Calculated properties

substitutional Rh on Al sites at the RhAl(110)/O-terminated α-quartz SiO2(0001) coincidence interface, energetically preferred site, antisite coverage of one per 1.25 nm², surface unit cells matched 10:6, relative rotation 0°, 0.9% and -1.1% strain on SiO2 by DFT (r2SCAN) (remark: an idealized interface, with no sites tried inside the SiO2; the partner has distorted) -> nearest-neighbour Rh-O distance of the antisite atom 2.04 angstrom, shortest Rh-Rh bond length at the antisite atom 2.60 angstrom, nearest-neighbour Rh-Al distance of the antisite atom 2.79 angstrom, Bader charge of the Rh antisite 0.06 e, local magnetic moment (Hirshfeld) on the Rh antisite atom 0.00 μB, Voronoi atomic volume of the antisite Rh atom 13.5 Å³